DFT results

Q: What does HSE06 give for BiTeBr (space group Pnma, no. 62)?
A: The calculated least direct gap is 1.79 eV.
Measurements on BiTeBr (P3m1) find a smallest direct gap of 0.59 eV (absorption edge).

Q: What does r2SCAN+rVV10 give for Ca₃SnS₄ (space group R3m, no. 160)?
A: The calculated least direct gap is 0.28 eV.

Task: estimate the HSE06 result for NbBO₄ (space group I4₁/a, no. 88).
Answer: calculated least direct gap 4.10 eV

Q: What does HSE06 give for Cs₂In₂Sb₂O₇ (space group P3̄m1, no. 164)?
A: The calculated least direct gap is 4.42 eV.

Q: What does r2SCAN give for alpha-LiMgP?
A: The calculated least direct gap is 3.00 eV.

Q: What does HSE06 give for HgBr (space group I4/mmm, no. 139)?
A: The calculated least direct gap is 3.48 eV.

Q: What does HSE06 give for NbOI2 (space group P-1)?
A: The calculated least direct gap is 1.76 eV.

Q: What does HSE06 give for RbTlSb2Te4 (space group R-3m)?
A: The calculated least direct gap is 0.82 eV and the density is 6.08 g/cm³.

Task: estimate the HSE06 result for chalcopyrite GaAlAs2 (space group I-42d).
Answer: calculated least direct gap 2.02 eV

Q: What does HSE06 give for rock-salt RbI (space group Fm-3m)?
A: The calculated least direct gap is 4.93 eV.
In experiments on RbI (Fm-3m), the band gap is 6.1 eV (rocksalt).

Task: estimate the HSE06 result for VMoO5(OH) (space group Cm).
Answer: calculated least direct gap 4.39 eV

Q: What does HSE06 give for SiSeS (space group I2₁2₁2₁, no. 24)?
A: The calculated least direct gap is 3.56 eV, the density is 3.13 g/cm³ and the energy above competing phases is 54 meV/atom.
Experiment gives SiSeS (phase not stated) a density of 2.63 g/cm³ (orthorhombic, shock-synthesised).